Sc2Sb [P4/nmm]
functional: r2SCAN+rVV10
ΔE_f: -0.9 eV/atom